Calculated properties

Within PBEsol, Ir3TiO8 (C2/m) (under an applied pressure of 10 GPa) is found to have an average DOS within approximately ±0.4 eV of the Fermi level of 0.394 states/eV per atom.
AgCs2SbI6 (P4/mmm) (uniaxial strain ∥ [110]: -0.75%) was studied in MACE-MPA-0 (machine-learned potential), where its strain energy E_s equals 0.147 meV atom⁻¹ and its uniaxial stress σ (positive in tension) equals -0.137 GPa.
AgPO3 (R3m) was studied in r2SCAN0, where its calculated direct gap E_g,dir equals 4.236 eV.
HfSiC2 (P3m1) was studied in optB88-vdW, where its hole effective mass (harmonic mean over directions) equals 0.847 mₑ.
An ultrathin sheet of TaSe2 was studied in PBEsol, where its lattice constant a equals 3.419 Å, its mean nearest-neighbour distance equals 2.585 Å, its z_max − z_min of the atomic positions equals 3.337 Å, its shortest Se nearest-neighbour distance equals 2.585 Å and its longest Se–X distance (X = first-shell neighbor) equals 2.585 Å.
ordered Mg0.5Zn0.5O (Pmma) (+2% equibiaxial strain in (100), other strain components zero) was studied in MACE-MPA-0+D3(BJ) (machine-learned potential), where its strain energy E_s equals 9.314 meV atom⁻¹ and its mean biaxial stress (tension positive) equals 6.089 GPa.
Within PBEsol, a sheet of Zr3Cl4F2 (+1.5% uniaxial strain in its plane, at right angles to a shortest lattice vector) (remark: doubtful) is found to have a conduction-band effective mass of 1.21 mₑ.
An ultrathin sheet of SnCdBr6 (keeping the ZnSnBr6 lattice) was studied in HSE06, where its ionization potential equals 7.96 eV.
Within PBE0@PBE, ordered Hf0.5Zr0.5Se2 (P-4m2) is found to have a calculated direct gap E_g,dir of 1.963 eV.
Within MACE-MPA-0 (machine-learned potential), SnGaCo4Mn2 (R-3m) (remark: without LO-TO splitting) is found to have a maximum zone-center phonon frequency (no LO-TO splitting) of 238 cm^-1.
Within PBEsol, TiF (P6_3/mmc) (under an applied pressure of 10 GPa) is found to have an average DOS within approximately ±0.2 eV of the Fermi level of 0.984 states/eV per atom.
Within PBE, NbFePb2O6 (P4/mmm) ((100) plane strained biaxially by +0.5%) is found to have an average DOS within approximately ±0.2 eV of the Fermi level of 0.263 states/eV per atom, a spin polarisation in the vicinity of the Fermi level of -50.31 %, a largest on-site spin moment of 3.503 μB, a strain energy E_s of 0.381 meV atom⁻¹ and a mean biaxial stress (tension positive) of 1.246 GPa. In the lab, unstrained PbFe0.5Nb0.5O3 (alloy, rhombohedral perovskite, R3) shows an ordered moment of 0.8 μB (polycrystal, for Fe, 77 K, neutron diffraction).